Calculated properties

r²SCAN molecular dynamics gives the recoil ejection of S from the surface of bare zinc-blende ZnS(110) (kick along the outward normal to the S atom, which has 4 S-Zn bonds to the surface and lies 2.05 Å below the highest atom, 1.22 nm² cell at 0 K, one trajectory after a recoil of 10.14 eV) an increase in potential energy at t = 72.05 fs of 7.43 eV, an increase in potential energy at t = 85.91 fs of 7.66 eV, an increase in potential energy at t = 103.64 fs of 7.97 eV, an increase in potential energy at t = 122.66 fs of 8.19 eV, an increase in potential energy at t = 139.52 fs of 8.30 eV and an increase in potential energy at t = 160.83 fs of 8.41 eV.

RPBE//rev-vdW-DF2 predicts that the reaction SiHC(CH3)(NCH3)2* → Me-amd* + SiH* on Ni(111) (Me-amd: N,N'-dimethylacetamidinate) has an ETS − EIS, with the adsorbed reactant as initial state of 0.02 eV.

r2SCAN gives interstitial S in TiSi2 [Cmcm] (most stable site, S next to 3 Si and 2 Ti, S taken from H2S with release of H2) (remark: not checked against measurements) a dissolution energy neglecting zero-point vibrations of 5.11 eV and a ZPE-corrected solution energy of 5.05 eV.

r2SCAN predicts that P on Si's site next to interstitial H in ZrSiO4 [I41/amd] (charge 0) (remark: such values missed their lab check) has an initial-state O 1s core-level binding energy shift relative to the pristine crystal, averaged over 2 atoms at 1.7 Å from the defect center (lower value of 2 inequivalent site types at that distance) of 0.24 eV, an initial-state O 1s core-level shift (CLS, binding-energy scale) from pristine bulk for one atom in the shell 1.7 Å from the defect center, higher in value of the shell's 2 site classes of 0.35 eV, an initial-state O 1s core-level shift ΔEB with respect to the perfect crystal for the atom at 2.4 Å from the defect centre of -0.05 eV, an initial-state O 1s core-level shift ΔEB with respect to the perfect crystal for the atom at 2.6 Å from the defect centre of 0.02 eV, an initial-state Si 2p core-level shift ΔEB with respect to the perfect crystal for the atom at 2.7 Å from the defect centre of 0.13 eV and a mean initial-state O 1s binding energy shift of 2 atoms at 2.8 Å from the defect centre, relative to the pristine crystal of -0.01 eV.

HSE06 on r²SCAN geometries gives an O atom (bonded to 1 In, 1 Ga and 2 Zn; 3.63 Å from the defect) at an O vacancy holding one H (charge +1; as H on metal; the missing O was bonded to 2 Ga and 2 Zn; nearest metals Zn at 1.7 Å, Ga at 1.9 Å, Ga at 2.3 Å, Zn at 2.4 Å and Ga at 3.4 Å) in amorphous In-Ga-Zn-O (In:Ga:Zn = 1:3:2) (remark: such values missed their lab check; a learned potential made the glass) a ¹⁷O C_Q of 3.79 MHz.

harmonic transition-state theory on r²SCAN+rVV10//rev-vdW-DF2 gives the reaction Mo((CH3)3CN)2(N(CH3)2)2* → Mo((CH3)3CN)2(CH3NCH2)(N(CH3)2)* + H* on Si-terminated tetragonal MoSi2(112) precovered with 4.8 CH3 per nm² (1.65 nm² surface supercell) (remark: the same calculation in rev-vdW-DF2 missed its lab check on clean surfaces' barriers; the barrier may be too high, as the path starts above the reactants' lowest state; the surface itself rearranges; the layer rearranges into a higher form than its reference, and a lower one may exist; may be too fast, as any rise to the separated fragments isn't counted) a log10 of the forward rate constant in s⁻¹ at 200 °C of -8.5, a log10 of the forward rate constant in s⁻¹ at 300 °C of -4.9, a log10 of the forward rate constant in s⁻¹ at 400 °C of -2.5 and a log10 of the unblocked reaction probability per gas-surface encounter at 300 °C (no blocking by the layer) of -18.4.

CCSD(T) with a fixed core hole on r²SCAN+rVV10 geometries predicts that a C atom (bonded to N) of gaseous methyl isocyanide (CNMe) (isolated gas-phase molecule) has a XPS chemical shift of C 1s vs. C bonded to 4 H in CH4(g) of 1.56 eV.

TASK gives Ti on Si's site near the interface of SiO2 on Si(001) (model 3) (1.6 Å into the amorphous SiO2 from interface 2, at a site bonded to 4 O) (remark: one site in one model; shallow levels aren't counted) a stable charge state throughout the Si band gap of 0.00 e.

r2SCAN gives vacancy-mediated C diffusion on the O sublattice in theta-alumina [No. 12] (path: the lowest for long-range travel along one line, charge -2) (remark: a rival form or path lies close; not checked against measurements) a migration energy Em at ΔV/V0 = -1.5% (hydrostatic) of 3.813 eV, a migration energy Em at ΔV/V0 = +1.5% (hydrostatic) of 3.927 eV, a hopping barrier for (001) biaxial strain of -2% of 3.359 eV, a hopping barrier for (001) biaxial strain of +2% of 4.261 eV, a migration barrier Em, uniaxially stressed along [100] to -1% strain of 3.683 eV and a migration barrier Em, uniaxially stressed along [100] to +1% strain of 4.064 eV.

rev-vdW-DF2 predicts that the band of the Si-O stretch of OH bonded to Si (mixed with the rock of CH3 bonded to C; motion of the slab's own bonds; the higher in wavenumber of 2 such; 2 modes per cell) at the reacting site after the step O-SiMe3* + ZnEt2 → O-ZnEt* + SiMe3Et (earlier: SiMe3(NMe2) binds at O-H and loses NMe2 as HNMe2) on α-cristobalite SiO2(101) with 4.9 single silanols per nm² (1.6 nm² cell) (remark: such values missed their lab check in r2SCAN+rVV10; the product may have lower forms) has an intensity-weighted ⟨ν̃_harm⟩ of 913 1/cm.

PBEsol with a finer k-mesh on r²SCAN+rVV10 geometries gives a capacitor at V = 0 (film: wurtzite Al0.67Sc0.33N (0001), both electrodes: TiN (111) with Ti termination) (8 cation planes thick, ordered alloy with zigzag chains of the rarer cation, rock-salt TiN strained to fit the film, single domain, with Si in place of all the outermost cations at its top interface) (remark: not checked against measurements; the electrode is strained by up to 5.6%; an interface reacted) an energy asymmetry between the polar states, E(Pup) − E(P_down) of -1.27 J/m2.

HSE06 on r²SCAN+rVV10 geometries predicts that polar orthorhombic (Pca21) ZrO2 with Be on 3.12% of the cation sites and compensating vacancies on 1.56% of the O sites ((001) film at 0% biaxial strain, one quasi-random Zr31BeO63 cell, lowest unconstrained path found for polarization reversal in 32 formula units) (remark: not checked against measurements) has a ferroelectric switching barrier of 16.2 meV per formula unit.